{"compound": "scandium borate", "space_group": "Cmcm", "method": "r2SCAN", "net magnetic moment μ [μB per atom]": 0.00}
{"compound": "TcO2", "space_group": "P42/mnm", "method": "r2SCAN", "net magnetic moment μ [μB per atom]": 0.00}
{"compound": "potassium niobium bromide (K2Nb3Br9)", "space_group": "C2/m", "method": "HSEsol", "net magnetic moment μ [μB per atom]": 0.00}
{"compound": "Li2YbGeTe4", "space_group": "I-42m", "method": "HSE06", "theoretical direct gap E_g^dir [eV]": 0.44}
{"compound": "hafnium zirconium cobalt silicide (HfZrCo4Si2)", "space_group": "P21/m", "system": "treated as non-magnetic", "method": "r2SCAN", "mass density [g cm⁻³]": 8.83, "crystal binding energy relative to isolated atoms [eV per atom]": 5.56, "total DOS at the Fermi energy [per eV per atom]": 0.842}
{"compound": "molybdenum gallium boride (MoGa2B)", "space_group": "Cmmm", "method": "r2SCAN", "net magnetic moment μ [μB per atom]": 0.00}
{"compound": "lead iodide", "space_group": "Fm-3m", "method": "r2SCAN", "mass density [g cm⁻³]": 6.14, "energy relative to competing phases [meV atom⁻¹]": 124, "crystal binding energy relative to isolated atoms [eV per atom]": 2.42, "lab value": "PbI2 (2H, P-3m1): density = 6.16 g/cm³; PbI2 (P-3m1): cohesive energy = 2.02 eV per atom (heats of formation)"}
{"compound": "intermetallic FeNi4", "space_group": "I4/m", "method": "r2SCAN", "mass density [g cm⁻³]": 8.95, "energy relative to competing phases [meV atom⁻¹]": 44, "crystal binding energy relative to isolated atoms [eV per atom]": 4.72, "total DOS at the Fermi energy [per eV per atom]": 1.01, "lab value": "Fe0.2Ni0.8 (alloy, fcc, Fm-3m): density = 8.65 g/cm³ (298 K)"}
{"compound": "chromium hafnium oxide (CrHfO5)", "space_group": "R-3m", "method": "r2SCAN+rVV10", "mass density [g cm⁻³]": 5.01, "energy relative to competing phases [meV atom⁻¹]": 146, "crystal binding energy relative to isolated atoms [eV per atom]": 6.01}
{"compound": "hafnium manganese carbide (HfMn2C2)", "space_group": "P63/mmc", "method": "r2SCAN", "V/N [Å^3/atom]": 11.3}
{"compound": "MnFe3SiB4", "space_group": "P42mc", "method": "r2SCAN", "mass density [g cm⁻³]": 6.42, "crystal binding energy relative to isolated atoms [eV per atom]": 5.41, "total DOS at the Fermi energy [per eV per atom]": 0.411}
{"compound": "hafnium vanadium nitride (Hf2VN4)", "space_group": "P4/nmm", "method": "r2SCAN", "V/N [Å^3/atom]": 11.8}